Computed values

crystal & space group & functional & absolute value of eQV_zz/h at the ruthenium nucleus [MHz] & max. NQR freq. (Ru) [MHz] & zz component of the Sn electric-field-gradient tensor in its principal axis system [×10²¹ V/m²] & asymmetry parameter of the electric field gradient at Sn \\
\hline
TiRuSn & Pnma & r²SCAN & 66.8 & 20.0 & 11.3 & 0.07 \\